bixbyite In2O3 (space group Ia-3), Cd on In's site, charge 0, spin 1/2, on the In site with 6 O at a mean 2.19 Å, about C2 symmetry
functional: PBEsol on HSE06 geometries
spin population summed over all Cd atoms: 0.10 electrons
spin population summed over all In atoms: -0.01 electrons
spin population summed over all O atoms: 0.91 electrons